[DFT (PBEsol)] C_i in an a-HfO2 stack between TiN(001) electrodes with 5.2 O/nm² in excess, in the electrode's outer plane at interface 1, 8.6×10¹³ per cm² (remark: one site in one model; includes another atom's leaving its site; includes a wider rearrangement of the stack; not checked against measurements): formation energy at the electrode's Fermi level (against graphite) = 2.14 eV
[HSE06 hybrid DFT] substitutional Al on the Zr site in the TiN(001)/m-ZrO2(010)/TiN(001) MIM stack, O-rich by 5.5 per nm², 3.4 Å from the electrode's outer plane at interface 1, in the monoclinic ZrO2, at a site bonded to 7 O, 9.2×10¹³ per cm² (remark: one site in one model; the defect moves or rebonds away from this site; includes a wider rearrangement of the stack; a hybrid's energy for a metal is a doubtful reference; not checked against measurements): formation energy at the electrode's Fermi level (against fcc Al and hcp Zr) = 1.40 eV